Calculated properties

With RPBE on rescaled r2SCAN geometries, we obtain for B trapped at a vacancy in Ir [Fm-3m] (vacancies in equilibrium, under 1 bar each of B2H6 and H2, if no compound forms) (remark: not checked against measurements) a log10 of the equilibrium concentration of dissolved B in atoms per host atom at 100 °C of -11.0 and a log10 of the equilibrium concentration of dissolved B in atoms per host atom at 400 °C of -3.4. With RPBE on rescaled r2SCAN geometries, we obtain for B trapped at a vacancy in Ti [P63/mmc] (vacancies in equilibrium, under 1 bar each of B2H6 and H2, if no compound forms) (remark: not checked against measurements; beyond the dilute limit, so only a formal value) a log10 of the equilibrium concentration of dissolved B in atoms per host atom at 400 °C of 0.0 and a log10 of the equilibrium concentration of dissolved B in atoms per host atom at 800 °C of 2.5. Calculations on interstitial B in TaN [P-6m2] (B takes a site of N and pushes that atom out, under 1 bar each of B2H6 and H2, if no compound forms) with PBEsol on rescaled r2SCAN geometries (remark: not checked against measurements) yield a log10 of the equilibrium concentration of dissolved B in atoms per host atom at 100 °C of -62.0, a log10 of the equilibrium concentration of dissolved B in atoms per host atom at 400 °C of -32.3 and a log10 of the equilibrium concentration of dissolved B in atoms per host atom at 800 °C of -18.4. With r2SCAN+rVV10 on rescaled r2SCAN geometries, we obtain for boron in an interstitial position in Ru [P6<sub>3</sub>/mmc] (p(B<sub>2</sub>H<sub>6</sub>) = p(H<sub>2</sub>) = 1 bar, assuming no compound formation) (remark: the same calculation in r2SCAN missed its lab check on heats of solution; beyond the dilute limit, so only a formal value) a log10 of the equilibrium concentration of dissolved B in atoms per host atom at 400 °C of -1.5 and a log10 of the equilibrium concentration of dissolved B in atoms per host atom at 800 °C of 1.0. With r2SCAN meta-GGA, we obtain for boron in an interstitial position in TiSi [Pnma] (p(B<sub>2</sub>H<sub>6</sub>) = p(H<sub>2</sub>) = 1 bar, assuming no compound formation) (remark: not checked against measurements) a log10 of the equilibrium concentration of dissolved B in atoms per host atom at 100 °C of -13.4 and a log10 of the equilibrium concentration of dissolved B in atoms per host atom at 400 °C of -5.3. Calculations on boron in an interstitial position in TiAl [P4/mmm] (p(B<sub>2</sub>H<sub>6</sub>) = p(H<sub>2</sub>) = 1 bar, assuming no compound formation) with RPBE on rescaled r2SCAN geometries (remark: not checked against measurements; run without spin, though r2SCAN would give the crystal moments; beyond the dilute limit, so only a formal value) yield a log10 of the equilibrium concentration of dissolved B in atoms per host atom at 100 °C of 4.4, a log10 of the equilibrium concentration of dissolved B in atoms per host atom at 400 °C of 4.5 and a log10 of the equilibrium concentration of dissolved B in atoms per host atom at 800 °C of 4.7. With r2SCAN+rVV10 on rescaled r2SCAN geometries, we obtain for interstitial B in WSi2 [I4/mmm] (under 1 bar each of B2H6 and H2, if no compound forms) (remark: not checked against measurements) a log10 of the equilibrium concentration of dissolved B in atoms per host atom at 100 °C of -30.2, a log10 of the equilibrium concentration of dissolved B in atoms per host atom at 400 °C of -14.6 and a log10 of the equilibrium concentration of dissolved B in atoms per host atom at 800 °C of -7.2. Calculations on the bound vacancy–boron pair in Co [Fm-3m] (FM order, equilibrium vacancy population, B<sub>2</sub>H<sub>6</sub>/H<sub>2</sub> mixture at 1 bar per gas, ignoring compound formation) with RPBE (remark: not checked against measurements) yield a log10 of the equilibrium concentration of dissolved B in atoms per host atom at 100 °C of -6.0. Calculations on boron in an interstitial position in Al<sub>3</sub>Sc [Pm-3m] (p(B<sub>2</sub>H<sub>6</sub>) = p(H<sub>2</sub>) = 1 bar, assuming no compound formation) with r2SCAN meta-GGA (remark: not checked against measurements; beyond the dilute limit, so only a formal value) yield a log10 of the equilibrium concentration of dissolved B in atoms per host atom at 800 °C of -1.9. With r2SCAN meta-GGA, we obtain for interstitial B in RhSi [Pnma] (under 1 bar each of B2H6 and H2, if no compound forms) (remark: not checked against measurements) a log10 of the equilibrium concentration of dissolved B in atoms per host atom at 100 °C of -12.9 and a log10 of the equilibrium concentration of dissolved B in atoms per host atom at 400 °C of -4.9. With PBEsol on rescaled r2SCAN geometries, we obtain for B trapped at a vacancy in Mo [Im-3m] (vacancies in equilibrium, under 1 bar each of B2H6 and H2, if no compound forms) (remark: not checked against measurements) a log10 of the equilibrium concentration of dissolved B in atoms per host atom at 100 °C of -16.3 and a log10 of the equilibrium concentration of dissolved B in atoms per host atom at 400 °C of -5.9. Calculations on boron in an interstitial position in NiAl [Pm-3m] (p(B<sub>2</sub>H<sub>6</sub>) = p(H<sub>2</sub>) = 1 bar, assuming no compound formation) with PBEsol on rescaled r2SCAN geometries (remark: not checked against measurements) yield a log10 of the equilibrium concentration of dissolved B in atoms per host atom at 100 °C of -30.8, a log10 of the equilibrium concentration of dissolved B in atoms per host atom at 400 °C of -14.8 and a log10 of the equilibrium concentration of dissolved B in atoms per host atom at 800 °C of -7.2. Calculations on boron in an interstitial position in CuAl<sub>2</sub> [I4/mcm] (p(B<sub>2</sub>H<sub>6</sub>) = p(H<sub>2</sub>) = 1 bar, assuming no compound formation) with PBEsol on rescaled r2SCAN geometries (remark: not checked against measurements; beyond the dilute limit, so only a formal value) yield a log10 of the equilibrium concentration of dissolved B in atoms per host atom at 800 °C of 0.8. Calculations on boron in an interstitial position in TiC [Fm-3m] (p(B<sub>2</sub>H<sub>6</sub>) = p(H<sub>2</sub>) = 1 bar, assuming no compound formation) with RPBE on rescaled r2SCAN geometries (remark: not checked against measurements) yield a log10 of the equilibrium concentration of dissolved B in atoms per host atom at 100 °C of -18.2, a log10 of the equilibrium concentration of dissolved B in atoms per host atom at 400 °C of -7.9 and a log10 of the equilibrium concentration of dissolved B in atoms per host atom at 800 °C of -3.0. With RPBE on rescaled r2SCAN geometries, we obtain for boron in an interstitial position in TiN [Fm-3m] (p(B<sub>2</sub>H<sub>6</sub>) = p(H<sub>2</sub>) = 1 bar, assuming no compound formation) (remark: not checked against measurements) a log10 of the equilibrium concentration of dissolved B in atoms per host atom at 100 °C of -57.5, a log10 of the equilibrium concentration of dissolved B in atoms per host atom at 400 °C of -29.4 and a log10 of the equilibrium concentration of dissolved B in atoms per host atom at 800 °C of -16.3. With r2SCAN+rVV10 on rescaled r2SCAN geometries, we obtain for boron in an interstitial position in TiAl<sub>3</sub> [I4/mmm] (p(B<sub>2</sub>H<sub>6</sub>) = p(H<sub>2</sub>) = 1 bar, assuming no compound formation) (remark: not checked against measurements) a log10 of the equilibrium concentration of dissolved B in atoms per host atom at 100 °C of -5.2. Calculations on boron in an interstitial position in OsAl [Pm-3m] (p(B<sub>2</sub>H<sub>6</sub>) = p(H<sub>2</sub>) = 1 bar, assuming no compound formation) with RPBE on rescaled r2SCAN geometries (remark: not checked against measurements) yield a log10 of the equilibrium concentration of dissolved B in atoms per host atom at 100 °C of -7.5. With RPBE on rescaled r2SCAN geometries, we obtain for interstitial B in Ni3Si [Pm-3m] (under 1 bar each of B2H6 and H2, if no compound forms) (remark: not checked against measurements) a log10 of the equilibrium concentration of dissolved B in atoms per host atom at 100 °C of -5.8. Calculations on boron in an interstitial position in NiSi [Pnma] (p(B<sub>2</sub>H<sub>6</sub>) = p(H<sub>2</sub>) = 1 bar, assuming no compound formation) with RPBE on rescaled r2SCAN geometries (remark: not checked against measurements) yield a log10 of the equilibrium concentration of dissolved B in atoms per host atom at 100 °C of -21.2, a log10 of the equilibrium concentration of dissolved B in atoms per host atom at 400 °C of -9.5 and a log10 of the equilibrium concentration of dissolved B in atoms per host atom at 800 °C of -4.0. Calculations on interstitial B in CoAl [Pm-3m] (under 1 bar each of B2H6 and H2, if no compound forms) with PBEsol on rescaled r2SCAN geometries (remark: not checked against measurements; run without spin, though r2SCAN would give the crystal moments) yield a log10 of the equilibrium concentration of dissolved B in atoms per host atom at 100 °C of -36.7, a log10 of the equilibrium concentration of dissolved B in atoms per host atom at 400 °C of -18.1 and a log10 of the equilibrium concentration of dissolved B in atoms per host atom at 800 °C of -9.4. With r2SCAN+rVV10 on rescaled r2SCAN geometries, we obtain for B trapped at a vacancy in Cu [Fm-3m] (vacancies in equilibrium, under 1 bar each of B2H6 and H2, if no compound forms) (remark: not checked against measurements; beyond the dilute limit, so only a formal value) a log10 of the equilibrium concentration of dissolved B in atoms per host atom at 800 °C of 0.1. Calculations on interstitial B in Ni3Al [Pm-3m] (under 1 bar each of B2H6 and H2, if no compound forms) with r2SCAN meta-GGA (remark: not checked against measurements; run without spin, though r2SCAN would give the crystal moments; beyond the dilute limit, so only a formal value) yield a log10 of the equilibrium concentration of dissolved B in atoms per host atom at 100 °C of 16.8, a log10 of the equilibrium concentration of dissolved B in atoms per host atom at 400 °C of 11.2 and a log10 of the equilibrium concentration of dissolved B in atoms per host atom at 800 °C of 8.8. Calculations on boron in an interstitial position in Rh [Fm-3m] (p(B<sub>2</sub>H<sub>6</sub>) = p(H<sub>2</sub>) = 1 bar, assuming no compound formation) with r2SCAN meta-GGA (remark: this method missed its lab check on heats of solution; beyond the dilute limit, so only a formal value) yield a log10 of the equilibrium concentration of dissolved B in atoms per host atom at 100 °C of 8.8, a log10 of the equilibrium concentration of dissolved B in atoms per host atom at 400 °C of 7.2 and a log10 of the equilibrium concentration of dissolved B in atoms per host atom at 800 °C of 6.5.